Calculated properties

The band of the rock of CH2 bonded to C and Ru (mixed with the rock of CH3 bonded to C; C-C stretch of CH3 bonded to C; the higher in wavenumber of 2 such; one mode per cell) at the reacting site after the step Ru(dmbd)(CO)3 → Ru(dmbd)(CO)2* + CO* (dmbd = 2,3-dimethylbutadiene) on clean Al(111) (computational cell 1.1 nm² in area) was studied in r²SCAN+rVV10 (remark: the product may have lower forms), where its relative weight of the specified vibration in the band equals 31 %.
Within r²SCAN+rVV10, the band of the bend of NH bonded to Hf and Si (one mode per cell) at the reacting site after the step N-Hf(NH2)(NEtMe)2* + NH3 → N-Hf(NH2)2(NEtMe)* + HNEtMe (earlier: Hf(NEtMe)4 binds at N-H and loses NEtMe as HNEtMe, then NH3 replaces the grafted group's NEtMe with NH2, releasing HNEtMe) on β-Si₃N₄(0001) (NH₂: 6.0 nm⁻², NH: 6.0 nm⁻²) (computational cell 1.5 nm² in area) (remark: the product may have lower forms) is found to have a relative weight of the specified vibration in the band of 73 %.
Within r²SCAN+rVV10, the band of the rock of CH3 bonded to Si (mixed with the antisymmetric Si-C stretch of CH3 bonded to Si; the 2nd highest in wavenumber of 3 such; 2 modes per cell) at the reacting site after the step Hf-O-H* + SiMe3(NMe2) → Hf-O-SiMe3* + HNMe2 (earlier: HfCl4 binds at O-H and loses Cl as HCl, then H2O replaces the grafted group's Cl with OH, releasing HCl (three times)) on Q³ α-cristobalite SiO₂(101) surface (4.9 SiOH nm⁻²) (computational cell 1.6 nm² in area) (remark: the product may have lower forms) is found to have a relative weight of the specified vibration in the band of 59 %.
Within r²SCAN+rVV10, the band of the bend of GeH bonded to Ge and two Si (mixed with the wag of AsH2 bonded to Ge; 2 modes per cell) at the reacting site after the step AsH3(g) → AsH2* + H* (at two bonded surface atoms (bare Ge and bare Ge)) on otherwise H-passivated (110) surface of Si (computational cell 1.3 nm² in area) (remark: the product may have lower forms) is found to have a relative weight of the specified vibration in the band of 75 %.
Within r²SCAN+rVV10, the band of the symmetric La-O stretch of OH bonded to Hf and two La (mixed with the skeletal bend at Hf bonded to three Cl and three O; one mode per cell) at the reacting site before the step O-HfCl3* + H2O → O-HfCl2(OH)* + HCl (earlier: HfCl4 binds at O-H and loses Cl as HCl) on hydroxylated hexagonal La₂O₃(0001) with 10.0 × 10¹⁴ OH per cm² (computational cell 1.2 nm² in area) (remark: one of several forms of this termination; less sure, as it couples to atoms that were held) is found to have a relative weight of the specified vibration in the band of 29 %.
Within r²SCAN+rVV10, the band of the wag of CH2 bonded to C and Zn (mixed with the rock of CH3 bonded to C; one mode per cell) at the reacting site before the step O-H* + O-ZnEt* → (O)2Zn* + C2H6 (earlier: ZnEt2 binds at O-H and loses Et as C2H6) on amorphous InGaZnO4 with 6.9 OH per nm² (1.2 nm² cell) (remark: one small patch, and a learned potential made the glass) is found to have a relative weight of the specified vibration in the band of 50 %.
Within r²SCAN+rVV10, the band of the rock of CH3 bonded to C (mixed with the C-C stretch of CH3 bonded to C; wag of CH2 bonded to C and three Mo; the 3rd highest in wavenumber of 5 such; one mode per cell) at the reacting site after the step ZnEt2 → ZnEt* + Et* on clean Mo(110) (computational cell 1.1 nm² in area) (remark: the product may have lower forms) is found to have a relative weight of the specified vibration in the band of 50 %.
Within r²SCAN+rVV10, the band of the bend of OH bonded to two Al and Zn (mixed with the bend of OH bonded to two Al; the highest in wavenumber of 3 such; one mode per cell) at the reacting site after the step O-SiMe3* + ZnEt2 → O-ZnEt* + SiMe3Et (earlier: SiMe3(NMe2) binds at O-H and loses NMe2 as HNMe2) on hydroxylated α-Al2O3(0001), with 15.3 bridging OH per nm² (1.4 nm² cell) (remark: the product may have lower forms) is found to have a relative weight of the specified vibration in the band of 63 %.